triclinic C4H8N10O8 (P-1, triclinic) / LDA / calculated band-gap energy 2.61 eV
orthorhombic Fe1 Lu1 Mo1 (Imma, orthorhombic) / SevenNet-0 (machine-learned potential) / softest optical mode frequency at q = 0 (negative if unstable) 64.62 1/cm
orthorhombic Ag4 Au3 Sr2 (Fmmm, orthorhombic), on the lattice of Sr2Pd3Ag4 / PBEsol / calculated band-gap energy 0.00 eV
Ba2LaAcO4I2 (Amm2) / r2SCAN+rVV10 / volume 26.1 Å3/atom